Computed values

SrLaO4 (space group Cm, No. 8)
functional: LDA+U
remark: doubtful: a missing or small moment may come from starting with too little spin, or none
calculated electronic band gap: 0.00 eV

TaAgAl (space group I4mm)
functional: PET-OMat-S (machine-learned potential)
modulus of rigidity (Hill average): 48.09 GPa
Hill-averaged Young's modulus: 128.7 GPa
elastic constant C11: 246.9 GPa
elastic constant C12: 46.15 GPa
elastic constant C13: 115.4 GPa
elastic constant C33: 149.6 GPa

MoRu4Al3 (space group P4/mmm, No. 123)
functional: SevenNet-0 (machine-learned potential)
lowest optical phonon frequency at Γ (imaginary shown as negative): 48.76 cm-1

Nb2O5 (niobium(V) oxide) (space group C2/m, No. 12)
functional: mTASK
remark: doubtful: a label or description may not fit the structure that was computed
calculated electronic band gap: 3.71 eV
experiment: Nb2O5 (amorphous): band gap = 3.4 eV

ordered SrGaAlTe0.5S3.5 (space group Cm, No. 8)
functional: WC
energy of mixing ΔE_mix (reference states: SrGaAlTe4 and SrGaAlS4, both in space group P4/nbm): 19.32 meV per atom

La2Rh (space group Fm-3m)
functional: PET-OMat-S (machine-learned potential)
E_f: -0.46 eV/atom

ordered In0.6Ga0.4As (space group R3m, No. 160)
functional: B1WC
calculated direct gap E_g,dir: 0.361 eV

CoGe2 (space group Pnnm), on the lattice of IrGe2
functional: r2SCAN meta-GGA
lowest optical phonon frequency at Γ (imaginary shown as negative): 51.03 cm-1

ScRhNiZn (space group F-43m, No. 216)
functional: vdW-DF-cx
DOS near E_F (about ±0.2 eV): 0.540 states/eV per atom
avg. Fermi velocity v_F: 3.460 10⁵ m/s

LiYSe2 (space group P4/mmm, No. 123)
functional: evGW@r2SCAN
calculated direct gap E_g,dir: 1.822 eV

BaSrMgIn (space group F-43m, No. 216)
functional: DFT-LDA
DOS near E_F (about ±0.2 eV): 0.906 states/eV per atom
avg. Fermi velocity v_F: 3.590 10⁵ m/s

TaGeSi (space group P4/mmm, No. 123)
functional: GGA-PBEsol
E_f: -0.38 eV/atom